According to HSE06 hybrid DFT, Hg2C2P3N (P21) (remark: doubtful: it includes the strain energy of another functional's geometry) has a formation energy of 0.49 eV/atom.
According to DD-PBE0, Li₂In₂Se₃Te (C2, monoclinic) (same cell size and shape as Li₂Ga₂Se₃Te) has a theoretical smallest direct gap of 2.702 eV.
At the GGA-PBEsol level, Mo₃Cu (Immm, orthorhombic) (same cell size and shape as Mo₃Ag) shows a resistivity at 300 K of 34.4 μΩ cm.
According to HISS, ZnGa2GeO6 (P-3m1) has a theoretical band gap of 2.12 eV.